Computed values

r2SCAN gives an O atom (bonded to 2 In and 1 Ga; 1.63 Å from the defect) at interstitial H (charge -1; as a hydroxyl; nearest metals In at 2.5 Å, Ga at 2.5 Å, In at 2.6 Å, In at 2.6 Å and In at 2.9 Å) in amorphous In-Ga-O with In:Ga = 2:1 (remark: not checked against measurements; a learned potential made the glass; it may ionize in a larger cell; metals trap two of the electrons, and in HSE06 such forms are almost never as stable as charge +1; includes a lasting rearrangement of the glass; without the cell's charged background, about 0.2 eV higher per unit of positive charge; with the core hole its sign may differ) an initial-state O 1s binding-energy shift (relative to its element's mean in the defect-free film) of -0.12 eV and an initial-state O 1s binding-energy shift (relative to the same atom without the defect) of 0.19 eV. LDA predicts that the α-PbO2 form of TiO2 co-doped on the Ti sublattice with 1 Sc and 1 P per 8 formula units (most stable arrangement identified, cell fully relaxed at 0 GPa) (remark: the same calculation in r2SCAN+rVV10 missed its lab check; the α-PbO2-type cell is partly reconstructed; these methods wrongly put other TiO2 phases below rutile; the α-PbO2-type cell's phonons weren't tested) has an energy relative to the rutile phase of -45.5 meV per formula unit. BEEF-vdW on rev-vdW-DF2 geometries gives an ordered monolayer of the thiol C4H10S (R-SH → RS* + ½ H2, R = butyl) on bare Ir(111) surface (grafting density 4.49 molecules/nm², 2 per simulation cell) (remark: not checked against measurements) a work function of the uncoated surface of 5.72 eV. ωB97M-V/SMD//B3LYP-D4 gives the second intermediate for Si-N bond breaking in silicon nitride wet etching (cluster model Si(NHSiH3)(NH2)2-NHSiH3, aqueous, H2O attack assisted by H3PO4) (3 further explicit waters, etchant at 1 mol/L, associative path; at this point: adduct) a Si-N Wiberg bond order (bond to the leaving group) of 0.80, an intrinsic atomic orbital charge on the central Si of 1.73 e, an intrinsic atomic orbital charge on the leaving N of -1.20 e and a Si-O Wiberg bond order (new bond) of 0.43.